Compound & Theory & Remark & Gravimetric density [g/cc] & Young's modulus of elasticity [GPa] & Mean cation coordination number & Average bond distance [angstrom] & Formation energy per atom [eV/atom] \\
\hline
glassy ZrO$_2$–TiO$_2$–Ta$_2$O$_5$ (47.5 mol% ZrO$_2$, 39.5 mol% TiO$_2$, 13 mol% Ta$_2$O$_5$) & r²SCAN+rVV10 & a learned potential made the glass & 5.662 & 109 & 6.08 & 2.044 & -3.37 \\
amorphous Ga37Sn33In30 oxide & r²SCAN+rVV10 & a learned potential made the glass & 6.295 & 120 & 5.45 & 2.041 & -1.85 \\